Simulation summary

We ran r2SCAN+rVV10 on monoclinic Tl3Ce2YSe6 (space group C2/m, No. 12) and found that its other spins edge below the valence band top is 0.54 eV and its other spins edge above the conduction band bottom is 0.35 eV.